Computed values

| Compound | Symmetry | Case | Method | Remark | Result |
|---|---|---|---|---|---|
| TlNiF3 | Pm-3m | on the lattice of TlPdF3 | HSE | - | Poisson's ratio (Voigt–Reuss–Hill average) 0.267; polycrystalline longitudinal sound velocity 3.335 km s⁻¹; transverse acoustic velocity v_T in polycrystalline form 1.881 km s⁻¹; Debye temperature from elastic wave velocities 247.9 K |
| Zn2AsN3 | Cmc2_1 | - | MACE-MPA-0 (machine-learned potential) | without LO-TO splitting | highest phonon wavenumber at q = 0 (without LO–TO splitting) 732 cm⁻¹ |
| ZrMnIr | Imma | (001)-plane biaxial strain: -0.75% | r²SCAN | - | net spin moment 0.00 μB per atom |
| V2C | P-3m1 | - | GGA-PBEsol | - | bulk modulus B_0 238 GPa |